Simulation summary

KCu3Se2 (P-3m1) by PET-OMAD-S (machine-learned potential) => elastic constant C44 12.61 GPa, Poisson's ratio (Hill average) 0.266, longitudinal speed of sound in a polycrystal 2.547 km/s, transverse speed of sound in a polycrystal 1.438 km/s, elastic Debye temperature 163.3 K
ordered Ta$_{0.5}$Nb$_{0.5}$Co$_{2}$Al$_{3}$ (No. 139) by PET-OMat-S (machine-learned potential) => elastic constant C44 127.2 GPa, Poisson's ratio (Hill average) 0.256, longitudinal speed of sound in a polycrystal 6.459 km/s, transverse speed of sound in a polycrystal 3.701 km/s, elastic Debye temperature 516.7 K
Tl2Al2SeTe3 (P3m1) by rVV10 => elastic constant C44 8.04 GPa, Poisson's ratio (Hill average) 0.293
MgZr$_{2}$C (No. 166) by PET-OMAD-S (machine-learned potential) => elastic constant C44 34.47 GPa, Poisson's ratio (Hill average) 0.244, longitudinal speed of sound in a polycrystal 5.349 km/s, transverse speed of sound in a polycrystal 3.114 km/s, elastic Debye temperature 389.6 K
ordered Cd$_{0.5}$Hg$_{0.5}$S$_{0.25}$Se$_{0.75}$ (No. 156) by PBEsol => elastic constant C44 12.43 GPa, Poisson's ratio (Hill average) 0.376, longitudinal speed of sound in a polycrystal 3.295 km/s, transverse speed of sound in a polycrystal 1.471 km/s, elastic Debye temperature 163.2 K
LaCu2AsP (I4mm) by SevenNet-0 (machine-learned potential) (remark: doubtful: it relaxed to a cell whose proportions differ from the given one's by over 8%) => elastic constant C44 16.49 GPa, Poisson's ratio (Hill average) 0.397, longitudinal speed of sound in a polycrystal 4.055 km/s, transverse speed of sound in a polycrystal 1.673 km/s, elastic Debye temperature 216.3 K
Na$_{2}$InRhCl$_{6}$ (No. 146) by PBEsol => elastic constant C44 5.40 GPa, largest spin moment on one atom 1.542 μB, Poisson's ratio (Hill average) 0.289, longitudinal speed of sound in a polycrystal 3.003 km/s, transverse speed of sound in a polycrystal 1.635 km/s, elastic Debye temperature 185.2 K
NbNiCu$_{2}$ (No. 99) by MACE-MPA-0 (machine-learned potential) (remark: doubtful: it relaxed to a cell whose proportions differ from the given one's by over 8%) => elastic constant C44 92.96 GPa, Poisson's ratio (Hill average) 0.351, longitudinal speed of sound in a polycrystal 4.995 km/s, transverse speed of sound in a polycrystal 2.391 km/s, elastic Debye temperature 337.3 K
Be3CdS3Se (R3m) by PET-MAD-S 1.6+D3(BJ) (machine-learned potential) => elastic constant C44 33.23 GPa, Poisson's ratio (Hill average) 0.279, longitudinal speed of sound in a polycrystal 5.900 km/s, transverse speed of sound in a polycrystal 3.267 km/s, elastic Debye temperature 420.7 K
Rh$_{3}$Cd$_{2}$Sb (No. 164) by SevenNet-l3i5 (machine-learned potential) (remark: doubtful: the cell is unstable against strain in DFT) => elastic constant C44 15.49 GPa, Poisson's ratio (Hill average) 0.444, longitudinal speed of sound in a polycrystal 4.133 km/s, transverse speed of sound in a polycrystal 1.310 km/s, elastic Debye temperature 172.9 K
ordered Al$_{0.5}$In$_{0.5}$O (No. 107) by MACE-MPA-0 (machine-learned potential) => elastic constant C44 36.82 GPa, Poisson's ratio (Hill average) 0.315
Y$_{2}$PtO$_{2}$ (No. 139) by SevenNet-l3i5 (machine-learned potential) => elastic constant C44 5.64 GPa, Poisson's ratio (Hill average) 0.376
Cu$_{2}$HfP$_{2}$ (No. 164) by PET-OMAD-S (machine-learned potential) => elastic constant C44 27.31 GPa, Poisson's ratio (Hill average) 0.352, longitudinal speed of sound in a polycrystal 4.925 km/s, transverse speed of sound in a polycrystal 2.353 km/s, elastic Debye temperature 320.4 K
CaAl$_{2}$B$_{2}$O$_{7}$ (No. 155) by MACE-MPA-0 (machine-learned potential) => elastic constant C44 17.21 GPa, Poisson's ratio (Hill average) 0.338, longitudinal speed of sound in a polycrystal 7.937 km/s, transverse speed of sound in a polycrystal 3.930 km/s, elastic Debye temperature 551.9 K
Zr$_{3}$PtCu$_{2}$Al$_{3}$ (No. 189) by EAM (force field) (remark: doubtful: it relaxed to a cell whose proportions differ from the given one's by over 8%) => elastic constant C44 31.52 GPa, Poisson's ratio (Hill average) 0.412, longitudinal speed of sound in a polycrystal 4.389 km/s, transverse speed of sound in a polycrystal 1.696 km/s, elastic Debye temperature 221.8 K
MgScRh (I4mm) by PET-OMat-S (machine-learned potential) => elastic constant C44 51.23 GPa, Poisson's ratio (Hill average) 0.274, longitudinal speed of sound in a polycrystal 4.944 km/s, transverse speed of sound in a polycrystal 2.759 km/s, elastic Debye temperature 344.9 K
IrAgCuAl (F-43m) by PBEsol => elastic constant C44 106.8 GPa, Poisson's ratio (Hill average) 0.414
Ti$_{3}$IrAgIn$_{3}$ (No. 174) by PBEsol => elastic constant C44 72.76 GPa, Poisson's ratio (Hill average) 0.275, longitudinal speed of sound in a polycrystal 4.674 km/s, transverse speed of sound in a polycrystal 2.603 km/s, elastic Debye temperature 329.1 K
Sc2SiGeTe6 (R3) by MACE-MPA-0+D3(BJ) (machine-learned potential) => elastic constant C44 14.76 GPa, Poisson's ratio (Hill average) 0.237
Rb$_{2}$ZnCl$_{2}$Br$_{2}$ (No. 139) by MACE-MPA-0 (machine-learned potential) => elastic constant C44 5.00 GPa, Poisson's ratio (Hill average) 0.295, longitudinal speed of sound in a polycrystal 2.727 km/s, transverse speed of sound in a polycrystal 1.470 km/s, elastic Debye temperature 154.0 K
Pb$_{3}$CdS$_{4}$ (No. 166) by PET-MAD-S 1.6 (machine-learned potential) => elastic constant C44 32.02 GPa, Poisson's ratio (Hill average) 0.333, longitudinal speed of sound in a polycrystal 3.567 km/s, transverse speed of sound in a polycrystal 1.784 km/s, elastic Debye temperature 203.8 K
ZrAgAl (No. 187) by PET-OMAD-S (machine-learned potential) => elastic constant C44 54.07 GPa, Poisson's ratio (Hill average) 0.309, longitudinal speed of sound in a polycrystal 4.882 km/s, transverse speed of sound in a polycrystal 2.565 km/s, elastic Debye temperature 325.1 K
ZrTa7 (P4/mmm) by EAM (force field) => elastic constant C44 78.07 GPa, Poisson's ratio (Hill average) 0.342, longitudinal speed of sound in a polycrystal 4.226 km/s, transverse speed of sound in a polycrystal 2.073 km/s, elastic Debye temperature 261.9 K
Rb3BrI2 (P-3m1) by SevenNet-l3i5 (machine-learned potential) => elastic constant C44 6.84 GPa, Poisson's ratio (Hill average) 0.349, longitudinal speed of sound in a polycrystal 2.110 km/s, transverse speed of sound in a polycrystal 1.016 km/s, elastic Debye temperature 92.59 K
Ti$_{5}$AgAl$_{4}$ (No. 123) by PBEsol => elastic constant C44 107.5 GPa, Poisson's ratio (Hill average) 0.267, longitudinal speed of sound in a polycrystal 6.670 km/s, transverse speed of sound in a polycrystal 3.762 km/s, elastic Debye temperature 496.0 K
ordered AlP$_{0.4}$As$_{0.6}$ (No. 119) by GFN1-xTB (tight binding) => elastic constant C44 42.01 GPa, Poisson's ratio (Hill average) 0.300, Vickers hardness (empirical estimate) 4.790 GPa, longitudinal speed of sound in a polycrystal 5.840 km/s, transverse speed of sound in a polycrystal 3.123 km/s, elastic Debye temperature 373.3 K
TaRuAl (No. 107) by PET-MAD-S 1.6 (machine-learned potential) => elastic constant C44 103.4 GPa, Poisson's ratio (Hill average) 0.270, longitudinal speed of sound in a polycrystal 5.188 km/s, transverse speed of sound in a polycrystal 2.911 km/s, elastic Debye temperature 389.8 K
TaPd (No. 123) by SevenNet-l3i5 (machine-learned potential) => elastic constant C44 66.91 GPa, Poisson's ratio (Hill average) 0.398, longitudinal speed of sound in a polycrystal 4.287 km/s, transverse speed of sound in a polycrystal 1.767 km/s, elastic Debye temperature 234.0 K
Zr$_{3}$FeZn$_{2}$ (No. 123) by PET-OMat-S (machine-learned potential) => elastic constant C44 20.43 GPa, Poisson's ratio (Hill average) 0.392, longitudinal speed of sound in a polycrystal 4.519 km/s, transverse speed of sound in a polycrystal 1.904 km/s, elastic Debye temperature 245.5 K
SrCo2In2 (I4/mmm) by PET-OMat-S (machine-learned potential) => elastic constant C44 34.41 GPa, Poisson's ratio (Hill average) 0.285, longitudinal speed of sound in a polycrystal 3.814 km/s, transverse speed of sound in a polycrystal 2.091 km/s, elastic Debye temperature 251.7 K
Y5Mg (P-6m2) by PET-OMAD-S (machine-learned potential) => elastic constant C44 19.96 GPa, Poisson's ratio (Hill average) 0.277, longitudinal speed of sound in a polycrystal 3.708 km/s, transverse speed of sound in a polycrystal 2.059 km/s, elastic Debye temperature 219.2 K
Cs2RbWO3F3 (R3) by PET-OMat-S (machine-learned potential) => elastic constant C44 17.87 GPa, highest zone-centre vibration of the computed cell 856.2 cm⁻¹, energy of mixing from Rb3WO3F3 and Cs3WO3F3 in the R3 structure -16.51 meV/atom, Poisson's ratio (Hill average) 0.290, longitudinal speed of sound in a polycrystal 3.148 km/s, transverse speed of sound in a polycrystal 1.713 km/s